DFT results

α-cristobalite SiO2(101) with 4.9 single silanols per nm², etch step (*O)3SiF + CHF3(g) → (*O)2SiF2 + *OCHF2 (CHF3 breaking the Si-O back bond), 1.63 nm² cell
functional: RPBE//r2SCAN+rVV10
remark: r2SCAN+rVV10 missed its lab check on barriers
activation barrier (from the adsorbed state): 3.08 eV
transition-state energy (relative to the separated reactants): 3.16 eV
reverse barrier: 1.86 eV
overall barrier (largest rise from any state to a later one): 3.16 eV